rutile-type TiO$_2$ with 2 substitutional In on the Ti sublattice and 1 vacancy on the O sublattice per 24-formula-unit cell, lowest-energy configuration found, relaxed to zero stress, space group P1, parent rutile axes with a ≤ b
functional: PBEsol on r2SCAN+rVV10 geometries
remark: this method missed its lab check; the rutile cell can't hold a distortion that may lower it
ε$_∞$ along a: 6.64
high-frequency dielectric constant along b: 6.60
optical permittivity ε$_∞$ along c: 7.82